Calculated properties

| Formula | Symmetry | Case | Functional | Remark | Surface energy per unit area [J m⁻²] |
|---|---|---|---|---|---|
| hexagonal CuMgP | P6₃mc | (112̄0) surface, 7.9 Å film | PBEsol | - | 1.03 |
| orthorhombic Ga₅Rh₆Sc | Cmmm | (010) surface, 6.4 Å film | r2SCAN | - | 1.62 |
| NiCu2Al | I-4m2 | (100) surface, 3.6 Å film | MACE-MPA-0 (machine-learned potential) | - | 1.60 |
| monoclinic ordered Ga₀.₇₅Al₀.₂₅As₀.₅Sb₀.₅ | Cm | (010) surface, 6.3 Å film | SevenNet-l3i5 (machine-learned potential) | - | 0.48 |
| Ba2TaN3 | C2/c | (001) surface, 6.6 Å film | MACE-MPA-0 (machine-learned potential) | - | 0.60 |
| IrGe | Pnma | (100) surface, 5.6 Å film | SOGGA | doubtful: it includes the strain energy of another functional's geometry | 2.55 |
| monoclinic Zr₆N₅ | C2/m | (110) surface, 9.3 Å film | PBEsol | - | 2.45 |
| orthorhombic Ag₂BaSiSe₂Te₂ | Fmm2 | (110) surface, 14.5 Å film | PBEsol | - | 0.21 |